Simulation summary

CsHgF2 in #123 was studied in HSE06, where its calculated direct band gap equals 3.67 eV. (AsF3)(BF3) in #146 was studied in r2SCAN+rVV10, where its ΔHf equals -2.63 eV atom⁻¹. NbRuIn2Sn3 in #47 was studied in r2SCAN, where its density equals 8.14 g cm⁻³, its decomposition energy ΔEd (compound minus competing phases) equals 243 meV per atom, its atomisation energy per atom equals 3.83 eV atom⁻¹ and its Fermi-level density of states equals 0.38 per eV per atom. Within r2SCAN, Y3FeNi in #12 is found to have a calculated band gap Eg of 0.00 eV.